formula; case; functional; remark; result
scission of surface-bound CCHCCHC into surface-bound CCHC and CHC on Ru(0001) predosed with O to 9.8 atoms/nm²; in-plane cell area 1.02 nm²; harmonic transition-state theory on RPBE//rev-vdW-DF2; "the layer rearranges into a higher form than its reference, and a lower one may exist; no saddle was found on the path"; "log10 of the forward rate constant in s⁻¹ (200 °C) -5.6; log10 of the forward rate constant in s⁻¹ (300 °C) -2.2; log10 of the forward rate constant in s⁻¹ (400 °C) 0.2; log10 of the backward rate constant in s⁻¹ (300 °C, per site at unit coverages) 2.0"
orthorhombic WTe₂; r²SCAN geometry, a < b < c setting; PBEsol + Boltzmann transport with a constant mean free path; "the same calculation in r2SCAN missed its lab check; without dispersion, so weakly bound layers or chains may lie too far apart; its Fermi surface is small, so slight doping could change this greatly; so anisotropic that a polycrystal's value can lie far from the mean"; "ordinary weak-field Hall coefficient at 295 K (negative if electron-like) (field along a) -1.79 ×10⁻¹⁰ m³/C; ordinary weak-field Hall coefficient at 295 K (negative if electron-like) (field along b) -96.0 ×10⁻¹⁰ m³/C; ordinary weak-field Hall coefficient at 295 K (negative if electron-like) (field along c) -46.1 ×10⁻¹⁰ m³/C; ordinary weak-field Hall coefficient at 295 K (negative if electron-like) (averaged over directions) -47.9 ×10⁻¹⁰ m³/C"
3C-SiC; V_C, defect charge +2, concentration 1e20 cm⁻³, carrier-phonon scattering not included; PBEsol (partly with r2SCAN force constants) + T-matrix and Boltzmann transport; "the same calculation in r2SCAN missed its lab check on dopants that give free carriers; the defect's scattering is probably a little low; may not be converged in the phonon mesh; from a small supercell, whose images affect the defect strongly; a lower structure may have been missed; this charge state may not be the stable one"; "lattice thermal conductivity at 200 K 309 W/(m K); lattice thermal conductivity at 400 K 162 W/(m K); lattice thermal conductivity at 600 K 114 W/(m K)"
chlorine-covered silicon (110); band of the symmetric Si-Cl stretch of Cl bonded to Si (one mode per cell) at the reacting site after the step SiCl2(g) + Cl* → SiCl3* (at a surface Si atom), in-plane cell area of 1.3 nm²; rev-vdW-DF2; "not checked against measurements; the product may have lower forms"; infrared intensity (per cell, field normal to the surface) 37 km/mol
the aqueous oxidation of the Si-Si bond of SiF3-SiH3 (a cluster model of silicon) by HO2⁻; 3 further explicit waters, etchant at 1 mol/L, multistep oxidation; PBE0-D3(BJ)/SMD//B3LYP-D4; this method missed its lab check; "Gibbs energy of the fifth transition state relative to the separated reactants (Si-O forms, Si-Si breaks, O-O breaks and H transfer, 25 °C) -23.9 kJ/mol; Gibbs energy of the product complex relative to the separated reactants (25 °C) -579.2 kJ/mol"
freestanding (001)-oriented Hf₀.₅Zr₀.₅O₂ thin film 4 cation layers thick, cut from the ferroelectric orthorhombic Pca2_1 phase; polar axis ∥ c, alternating Hf/Zr planes, 2 × (O → 2 F) per face per 26 Å², +/− faces from as-cut P; one-shot HSE06 on r2SCAN+rVV10 orbitals and geometries; "not checked against measurements; the film left that phase as it relaxed, and what it became depends on the search; the k-mesh can miss a band edge"; "ionisation energy (polarization's positive face) 8.60 eV; ionisation energy (polarization's negative face) 8.60 eV; electron affinity (polarization's positive face) 2.78 eV; electron affinity (polarization's negative face) 2.78 eV; calculated band gap (counting any surface states) 5.82 eV"
reaction Ti(N(CH3)2)4(g) + 2 SiHCl3(g) → TiSi2(s) + 4 CH3NCH2(g) + 6 HCl(g); -; ωB97M-V with measured sublimation enthalpies and rev-vdW-DF2's formation energy of the solid; this method missed its lab check; reaction enthalpy at 298 K 8.24 eV
P on the Cu sublattice at the metastable structure of the Σ5 (310)[001] symmetric tilt boundary in θ-CuAl₂; most compressed Cu substitutional site, solute coverage 1/0.91 nm⁻²; r²SCAN; not checked against measurements; segregation energy from a substitutional site in bulk CuAl2 (negative if bound) -0.15 eV
wurtzite Al₀.₆₇Sc₀.₃₃N(0001) film sandwiched between two Pt(111) electrodes under short-circuit boundary conditions; 8 cation planes thick, ordered alloy with zigzag chains of the rarer cation, fcc Pt strained to fit the film, abrupt single-domain model, with 1/3 N added for each outermost cation at its top interface, polarized away from the top interface, at the interface that the polarization points toward; r2SCAN+rVV10; not checked against measurements; "distance from the film's outermost cations to the electrode's first plane 2.41 Å; buckling of the electrode's first plane 0.10 Å; Bader charge of the nearer half of the electrode -5.17 e/nm²; mean Bader charge of the film's outermost N -2.17 e; greatest height of the film's N beyond its outermost cations -0.43 Å"
Mg-doped polar orthorhombic ZrO₂ (Pca2₁) with Mg on 3.12% of cation sites and charge-compensating vacancies on 1.56% of O sites; (001)-oriented film at +2% epitaxial strain, biaxial, one Zr₃₁MgO₆₃ special quasirandom structure, uniform switching through the Pbcm phase, oxygen ions passing through the cation planes; PBEsol; "the same calculation in r2SCAN+rVV10 missed its lab check; real films switch at far lower fields"; "intrinsic coercive field from the path's steepest slope (forward) 13.9 MV/cm; intrinsic coercive field from the path's steepest slope (backward) 13.9 MV/cm"
AB-type Rh-on-Rh(111) thermal ALD (A = Rh(acac)3, B = N₂H₄); doses: 10 Pa for 2 s then 100 Pa for 10 s, with 5 s purges, acac: acetylacetonate; a mean-field microkinetic model on r2SCAN+rVV10//rev-vdW-DF2 (worse than guessing on published processes); "this model missed its lab check; the model has no sink for the precursor's carbon, so any that stays limits growth; the slab's lower magnetic state isn't used; self-limited growth"; "net Rh growth per cycle (300 °C) 1.0 atoms/nm²; net Rh growth per cycle (400 °C) 1.1 atoms/nm²"
interstitial O in amorphous In-Ga oxide (In:Ga = 3:1); charge -1, with O bonded to In at 2.09 Å, In at 2.30 Å, In at 2.62 Å; r²SCAN; a learned potential made the glass; Bader charge of that O -0.94 e
a single Mo adatom on Ir(100); -; transition-state theory on r2SCAN+rVV10; "this method missed its lab check on barriers; the prefactor is assumed, and may be tenfold off"; "rate per path of exchange with a surface atom (25 °C) 2.4e-05 s⁻¹; rate per path of exchange with a surface atom (100 °C) 0.069 s⁻¹; rate per path of exchange with a surface atom (250 °C) 590 s⁻¹; rate per path of exchange with a surface atom (400 °C) 90000 s⁻¹"
gaseous Hf(OtBu)4; name: tetrakis(tert-butoxo)hafnium; ωB97M-V//ωB97X-D3(BJ); -; change in the cation's energy on relaxing from the neutral's geometry -0.68 eV
clean Cu(100); ordered monolayer of the phosphonic acid C4H11O3P (R-PO(OH)2 → RPO3* + H2, R = butyl), 5.26 molecules/nm², 2 per cell; r2SCAN+rVV10 on rev-vdW-DF2 geometries; "this kind of calculation missed its lab check; such changes were mostly too negative"; change in work function on coating 0.50 eV
amorphous In-Ga-Zn-O (In:Ga:Zn = 1:3:6); "O atom (bonded to 2 In and 2 Zn; 3.69 Å from the defect) at interstitial H (charge -1; as H on metal; nearest metals Zn at 1.6 Å, Zn at 1.6 Å, In at 2.7 Å, Zn at 3.1 Å and Zn at 3.2 Å)"; r²SCAN; "not checked against measurements; a learned potential made the glass; usually not the lowest form at this charge; includes a lasting rearrangement of the glass; without the cell's charged background, about 0.2 eV higher per unit of positive charge; with the core hole its sign may differ"; "initial-state O 1s binding-energy shift (relative to its element's mean in the defect-free film) -0.02 eV; initial-state O 1s binding-energy shift (relative to the same atom without the defect) 0.06 eV"